Calculated properties

B20 NiSi [P213], (001) surface, 8.9 Å film | LDA | E_surf: 1.16 J/m²
Y2CH2 [P-3m1, No. 164], B_C defect, 1 in every 6 substituted | LDA (VWN) | density of states within about 0.4 eV of the Fermi energy: 0.339 states/eV per atom
SrZrAs2 [R-3m], neutral Zr vacancy, 28-atom cell | PBEsol | mean radial shift ⟨Δr⟩ of the defect's first neighbours (negative if inward): -0.004 Å | largest displacement of a host atom: 0.093 Å
InLiO [P4/mmm, No. 123], (110)-oriented surface, 6.4-Å-thick slab | PW91 (remark: doubtful: it includes the strain energy of another functional's geometry) | E_surf: 0.41 J/m²
vysotskite (palladium monosulfide) [P4_2/m, No. 84], As_S defect, 1 in every 16 substituted | PBEsol | a-axis lattice constant: 6.403 Å | c-axis lattice parameter: 6.630 Å | mean distance between the dopant and its 4 nearest neighbours: 2.407 Å | change in cell volume per atom: 0.795 %
MgPbO2 [P4/nmm, No. 129], (100)-oriented surface, 8.0-Å-thick slab | LAK | EA: 2.91 eV
PbZr2SnO8 [Cmm2, No. 35] | TPSS (remark: doubtful: it includes the strain energy of another functional's geometry) | enthalpy of mixing ΔH_mix from the Cmmm end members PbSn3O8 and PbZr3O8: 20.58 meV per atom
ordered Sc0.5In0.5N [P2/m, No. 10], V_In[0] defect (site 1 of 2), relative to the pure elements, supercell of 24 atoms | SevenNet-l3i5 (machine-learned potential) | formation energy E_f: 2.79 eV
WZrSi2 [Pmc2_1, No. 26], (010)-oriented surface, 5.0-Å-thick slab | PBE | E_surf: 1.86 J/m²
ordered Sn0.5Si0.5C [P3m1, No. 156], V_Si[0] defect (site 1 of 3), relative to the pure elements, supercell of 36 atoms | PET-OMat-S (machine-learned potential) | formation energy E_f: 6.54 eV
hcp hafnium metal [P6_3/mmc, No. 194], (10-10)-oriented surface, 11.0-Å-thick slab | PET-OMat-S (machine-learned potential) | E_surf: 1.98 J/m²
SbNbS4 [P3m1, No. 156] | LDA | density of states within about 0.4 eV of the Fermi energy: 0.529 states/eV per atom
KF [Fm-3m] | PBE+D3(BJ) (remark: doubtful: it includes the strain energy of another functional's geometry) | ΔEf: -2.81 eV/atom [measured: formation enthalpy -568.9 kJ/mol, or -2.948 eV/atom (298 K)]
PbCd2SeTe2 [Cm, No. 8], V_Te[0] defect (site 4 of 4), 36-site supercell | r2SCAN | mean radial shift ⟨Δr⟩ of the defect's first neighbours (negative if inward): -0.687 Å | largest displacement of a host atom: 0.972 Å
zinc-blende indium monoantimonide [F-43m, No. 216], In_i[0] defect, 32-site supercell | PBE | largest displacement of a host atom: 2.779 Å
Na3OCl [Pm-3m, No. 221], S_Cl defect, 1 in every 8 substituted | PBE+D3 | theoretical largest energy gap near the Fermi level: 2.387 eV | theoretical ε(lowest unoccupied) − ε(highest occupied): 0.000 eV
CoNiSi4 [P4/mmm, No. 123], (101)-oriented surface, 9.3-Å-thick slab | SevenNet-0 (machine-learned potential) | E_surf: 0.89 J/m²
LaIrGe3 [I4mm, No. 107], (100)-oriented surface, 4.5-Å-thick slab | PBE | avg. NN distance rNN: 2.629 Å | distance between the top and bottom atomic planes of the slab: 3.023 Å | separation of the closest pair of atoms: 2.477 Å
cesium hexachloropalladate [Fm-3m, No. 225] | PBEsol | a-axis lattice constant: 10.16 Å | crystallographic density Dx: 3.701 g/cm^3 | avg. NN distance rNN: 2.607 Å | mean interatomic distance between cesium and its 12 nearest neighbouring atoms: 3.600 Å [measured: a = 10.16 Å (K2PtCl6 type)]
WSSe, V_S[0] defect (site 2 of 3) in a sheet, relative to the pure elements, supercell of 27 atoms | PBEsol (remark: doubtful: it includes the strain energy of another functional's geometry) | formation energy E_f: 3.50 eV
ordered InSe0.5S0.5 [P-3m1, No. 164], two-dimensional (2D) nanosheet, 2-layer-thick film | PBE+D3(BJ) | IP: 5.78 eV
α-aluminium, C_i[0] defect, relative to the pure elements, supercell of 36 atoms | PET-OMat-S (machine-learned potential) | formation energy E_f: 1.12 eV
In4HfGeSi2O14 [Cm, No. 8] | MACE-MPA-0+D3(BJ) (machine-learned potential) | bulk modulus B: 112 GPa
NbSSe [P3m1, No. 156] | PBE+D3(BJ) | a-axis lattice constant: 3.358 Å | c-axis lattice parameter: 23.89 Å